Simulation summary

Crystal; Space group; System; Theory; Remark; Core-level Sr 3d binding-energy shift (relative to the perfect crystal) [eV]
tetragonal TiSrO3; I4/mcm; vacant strontium site, charge -2, atom: Sr with 12 O at 2.66 to 2.90 Å, 3.9 Å from the defect; HSE06 ΔSCF on r2SCAN geometries; such values missed their lab check, which had only other elements; 0.12